| crystal | space group | system | experimental value | theory | result |
|---|---|---|---|---|---|
| hexagonal LiSb5Zr3 | P63/mcm, #193 | - | - | DFT-r2SCAN | volume 22.8 Å³ per atom |
| AlF6LiSr (LiSAF) | - | - | optical gap 10.4 eV (optical absorption edge) | DFT-PBE | calculated band gap 7.33 eV |
| tetragonal Cu2LiPS4 | I-42m, #121 | - | - | DFT-HSE06 | calculated least direct gap 2.86 eV |
| cubic Hf3Ni3Sb4 | I-43d, #220 | - | - | DFT-HSE06 | calculated band gap 0.78 eV |
| BaCuSF | P4/nmm | - | band gap 3.2 eV (298 K, bulk sample, undoped) | r²SCANh | calculated band gap 2.60 eV |
| Mg2Ga | P-62c | - | formation enthalpy -35.1 kJ/mol (referred to solid Mg and solid Ga) | DFT-PBE | energy of formation -0.14 eV per atom |
| hexagonal B3GaOs6 | P-6m2, #187 | - | - | DFT-r2SCAN | volume 11.8 Å³ per atom |
| AgIn3As2Te2 | Pmc21 | - | - | r²SCAN+rVV10 | bulk modulus 50 GPa |
| monoclinic Cl3LuNY | P21/m, #11 | - | - | DFT-HSE06 | calculated band gap 4.11 eV |
| monoclinic Cs2I11In3 | C2, #5 | - | - | DFT-PBE | volume 112.0 Å³ per atom |
| dolomite-type B2MgO6Sn | - | - | - | DFT-HSE06 | calculated least direct gap 6.00 eV |
| hexagonal C2CrSc | P63/mmc, #194 | nonmagnetic calculation | - | DFT-r2SCAN | energy of formation -0.37 eV per atom |
| hexagonal N5Ta4Ti | P63/mmc, #194 | compare: mixture | - | RPBE | band gap in RPBE 0.00 eV |
| orthorhombic Cl2LaO2Y | Pmma, #51 | - | - | DFT-HSE06 | calculated least direct gap 6.02 eV |
| Nb3AuH3 | Pm-3n | - | - | DFT-r2SCAN | net moment 0.00 μB per atom |
| monoclinic B3CMn4 | Pm, #6 | - | - | DFT-PBE | largest atomic moment 1.84 μB; magnetisation 1.31 T; size of the spin polarisation at Fermi level 46 %; lead of parallel spins over the best other order 60 meV per magnetic atom |